GaMe3 adsorbed on amorphous Si3N4 with 4.3 F and 4.3 NH per nm², molecular adsorbate, areal density 0.86 nm⁻² by r2SCAN+rVV10 (remark: one small patch, and a learned potential made the glass; the surface is metastable, as it has a lower form) → shortest bond from adsorbate Ga to surface N 2.28 Å, largest change in Ga-C bond length on adsorption 0.024 Å